Computed values

## cubic Mo (molybdenum) (#229), complex of substitutional W_Mo with off-centre F_Mo, 108-site supercell, pair separation 4.17 Å, lattice-site separation 3.15 Å, no common host neighbors, F coordinated by 5 Mo
DFT (r2SCAN) results
remark: this method missed its lab check on indium's pairs in Cu and Ag; may include binding to the vacancy beside F
pair binding energy (positive when binding is favorable): 0.008 eV

## one Ta atom on unsupported 1H-MoS$_2$ monolayer at 2% biaxial tensile strain with a closest pair of S vacancies split between the two faces
RPBE on r²SCAN+rVV10 geometries results
remark: the same calculation in r2SCAN+rVV10 missed its lab check
E$_b$ at the lowest-energy site, relative to the free atom (positive = bound): 5.85 eV
E$_{TS}$ (through-sheet penetration, free atom = 0): -3.10 eV
energy at the most stable site relative to an adatom on the pristine sheet: -3.27 eV
transition-state energy for passing through the sheet, relative to an adatom on the pristine sheet: -0.52 eV

## Ru (P63/mmc), O-P pair (interstitial O and P on Ru's site), 96-site supercell, 1.66 Å apart, sharing no host neighbours, O beside 3 Ru
DFT (r2SCAN) results
remark: not checked against measurements
pair binding energy (positive when binding is favorable): 1.359 eV

## cubic Cu (copper) (#225), substitutional Ta-P pair (both on Cu sites), 4.46 Å pair in a 108-site cell, parent sites 4.37 Å apart, 2 host atoms common to both first shells
DFT (r2SCAN) results
remark: this method missed its lab check on indium's pairs in Cu and Ag
pair binding energy (positive when binding is favorable): 0.033 eV

## one Br atom on free-standing monolayer 1H-MoS2 with two S vacancies, one in each face and as close as they can be
r²SCAN+rVV10 results
remark: barely checked against measurements
binding energy E$_b$ at the lowest-energy site (with respect to the isolated atom, positive for binding): 3.14 eV
deepest-site energy with respect to half a Br$_2$ molecule: -1.99 eV
energy relative to an adatom on the pristine sheet, at its deepest site: -2.43 eV

## one Se atom on free-standing monolayer h-BN with a four-atom hole (one N and its three neighbours)
rev-vdW-DF2 on r²SCAN+rVV10 geometries results
remark: barely checked against measurements
binding energy E$_b$ at the lowest-energy site (with respect to the isolated atom, positive for binding): 5.06 eV

## cubic Al (aluminum) (#225), complex of substitutional Si_Al with off-centre F_Al, supercell of 108 sites, pair distance 3.34 Å, ideal sites 4.88 Å apart, 2 shared host neighbours, F with 3 neighbouring Al
PBEsol on rescaled r²SCAN geometries results
remark: the same calculation in r2SCAN missed its lab check on indium's pairs in Cu and Ag; may include binding to the vacancy beside F
pair binding energy (positive when binding is favorable): -0.003 eV

## cubic W (tungsten) (#229), pair of oxygen interstitials, 108-site supercell, pair separation 2.26 Å, 1 common host neighbor, each O coordinated by 4 W
RPBE on rescaled r²SCAN geometries results
remark: not checked against measurements; the interaction reaches far, so further shells and periodic images may matter
pair binding energy (positive when binding is favorable): 1.267 eV